gas-phase dissociative ionization e⁻ + Sc(allyl)3 → Sc(allyl)2 + allyl⁺ + 2 e⁻ / PBE0-D3(BJ)//ωB97X-D3(BJ) (remark: not checked against measurements) / thermodynamic threshold energy at 0 K: 11.00 eV
aqueous conversion of [Mo(C2O4)(OH)2(H2O)2] (distorted octahedral, triplet, ligand bound by 2 carboxyl O) to [MoO(C2O4)(H2O)2] (square pyramidal, singlet, ligand bound by 2 carboxyl O), balanced by liquid water; ligand, in any protonation state: oxalate / LC-ωPBE-D3(BJ)/SMD//B3LYP-D4 with no outer waters (remark: not checked against measurements) / Gibbs energy change under standard-state conditions at 25 °C: 16.4 kJ mol⁻¹
Bi_5 on hydroxylated monoclinic HfO2(-111), terminal OH density 2.3 nm⁻², bridging OH density 2.3 nm⁻², putative global minimum, unreacted with the surface / r²SCAN+rVV10 (remark: this method missed its lab check) / −E_form per atom of the adsorbed cluster, relative to isolated adatoms (positive = stable): 1.41 eV / energy cost of splitting off one atom as an isolated adatom: 0.94 eV / cohesive energy per atom of the adsorbed cluster, including its bonding to the surface, vs. free atoms (positive = bound): 2.09 eV / splitting energy into 3-atom + 2-atom adsorbed clusters: 1.42 eV
amorphous In-Ga-Zn oxide (In:Ga:Zn = 5:1:6), Zn atom (bonded to 4 O; 2.86 Å from the defect) at an O vacancy (charge 0; the missing O was bonded to 2 In and 2 Zn; nearest metals In at 1.6 Å, In at 1.9 Å, Zn at 2.3 Å, Zn at 2.7 Å and Zn at 2.9 Å) / r²SCAN (remark: not checked against measurements; a learned potential made the glass; with the core hole its sign may differ) / initial-state Zn 1s core-level binding energy shift relative to the Zn average in the defect-free film: 0.28 eV / Zn 1s binding energy shift in the initial-state approximation, relative to the same atom without the defect: 0.05 eV
gas-phase dissociation Si(OMe)3(dmae) → Si(OMe)3 + dmae, dmae: 2-dimethylaminoethoxo / B2GP-PLYP-D3(BJ)//ωB97X-D3(BJ) (remark: not checked against measurements) / dissociation energy at 0 K: 5.40 eV
a-Ga-Zn-O (cation ratio Ga:Zn = 1:2), Zn atom (bonded to 4 O at 1.92 to 2.02 Å), non-defective cell, melt-quench realization 6 / r²SCAN (remark: such values missed their lab check; a learned potential made the glass) / ⁶⁷Zn quadrupole coupling C_Q (eQV_zz/h): 17.4 MHz / EFG asymmetry parameter η: 0.76
α-Al2O3 in R-3c, Hf on Al's site next to Si on Al's site, charge -1, spin 1/2, about C3 symmetry, nucleus: Si with 3 O at 1.87 Å, part of the defect and with the most spin / PBEsol on HSE06 geometries (remark: this charge is never the stable one; the isotropic part lacks core polarization) / ²⁹Si isotropic hf coupling (A_xx + A_yy + A_zz)/3: -743 MHz / ²⁹Si anisotropic HFCC A_aniso (A∥ = A_iso + 2A_aniso): -55.8 MHz
monoclinic ZrO2 in P21/c, #14, substitutional aluminum on the zirconium site adjacent to substitutional tantalum on the zirconium site, charge +1, spin 1/2, about C1 symmetry, nucleus: Al with 6 O at 1.85 to 2.07 Å, part of the defect, 2.07 Å from the atom with the most spin / r²SCAN on HSE06 geometries (remark: a lower, rearranged state exists; the sign means little, as η is near 1) / e²qQ/h of ²⁷Al: -5.51 MHz
WSe2, 6 layers, stacked AbA BcB CaC BcB AbA BcB, anion positions in capital letters, lowest atomic plane first / LDA (remark: not checked against measurements; the LDA lacks long-range dispersion) / interlayer E_bind (per interface): 12.44 meV/Å^2
a-In-Zn-O (cation ratio In:Zn = 1:2), O atom (bonded to 2 In and 2 Zn; 3.14 Å from the defect) at an O vacancy (charge +2; the missing O was bonded to 2 In and 2 Zn; nearest metals In at 2.4 Å, In at 2.4 Å, Zn at 2.5 Å, Zn at 2.5 Å and Zn at 2.8 Å) / r²SCAN (remark: not checked against measurements; a learned potential made the glass; includes a lasting rearrangement of the glass; without the cell's charged background, about 0.2 eV higher per unit of positive charge; with the core hole its sign may differ) / initial-state O 1s core-level binding energy shift relative to the O average in the defect-free film: 0.17 eV / O 1s binding energy shift in the initial-state approximation, relative to the same atom without the defect: 0.01 eV
the aqueous reaction NH2OH + SiH2(OH)(AsH2) → SiH2(OH)(ONH2) + AsH3, undissociated molecules at 1 mol/L in pure water, no explicit solvent / ωB97M-V/C-PCM//B3LYP-D4 (remark: checked against only a few measurements) / ΔG_rxn at 25 °C: -73.0 kJ mol⁻¹
bare (010) surface of NiSi (space group Pnma, b < a and b < c), surface Si atom (bonded to 4 Ni and Si, and to S of the adsorbate; level with the adsorbate-free surface's top heavy atom) beside reacted BuSH (split into C4H9S (on Si) and H (on Si)), at a coverage of 0.89/nm² / r²SCAN on r²SCAN+rVV10 geometries (remark: the thin slab distorts; the surface is metastable, as it has a lower form; other products may be lower) / ground-state Bader charge of Si: 0.72 e / final-state partial charge on Si from Bader analysis, including the charge of the core hole: -0.16 e